With DFT-r2SCAN, we obtain for the Σ3 (110) twist grain boundary in bcc W a shortest W-W distance of 2.72 Å.